Calculated properties

Calculations on the (10-2) face of Cd9Cs8Mg3S12Te4 [Pc] with r2SCAN+rVV10 yield a surface formation energy of 0.5 J m-2.